DFT results

formula & symmetry & case & theory & minimum Ag–Ag nearest-neighbor distance [Å] & smallest separation between any silver atom and its nearest cobalt neighbour [Å] & smallest separation between any silver atom and its nearest silicon neighbour [Å] & minimum Co–Co nearest-neighbor distance [Å] & smallest separation between any cobalt atom and its nearest silicon neighbour [Å] & minimum Si–Si nearest-neighbor distance [Å] \\
\hline
cubic cobalt disilicide (CoSi2) & Fm-3m & random substitution of cobalt by silver, concentration 17% on the cobalt sublattice, 5.8 per 100 sites overall & DFT-PBEsol & 3.72 & 3.69 & 2.43 & 3.63 & 2.19 & 2.45 \\